Calculated properties

Crystal & Symmetry & Case & Method & Result & observed \\
\hline
Hf$_5$GaSn$_3$ & P6$_3$/mcm & -1% [1-100] uniaxial strain & MACE-MPA-0 (machine-learned potential) & E$_{strained}$ − E$_{unstrained}$ 1.324 meV/atom; tension-positive uniaxial stress -2.055 GPa & - \\
Ga$_3$AlN$_4$ & Pm & P = 20 GPa & HSE06@PBE & theoretical E$_{gap}$ 4.47 eV & Al0.25Ga0.75N (alloy, amorphous): optical gap = 4.1 eV (film, from transmission cutoff near 300 nm, UV-visible transmission) \\
Ce$_2$TaPO$_8$ & Cm & - & MACE-MPA-0 (machine-learned potential) & min. optical phonon freq. at Γ (imag. as negative) -471.7 1/cm & - \\
MoSi & P2$_1$3 & - & DFT-PBE & a 4.878 angstrom; density 7.096 g/cm^3; average nearest-neighbor distance 2.443 angstrom; shortest Si nearest-neighbour distance 2.443 angstrom; distance from silicon to the furthest atom in its first coordination sphere 3.011 angstrom & - \\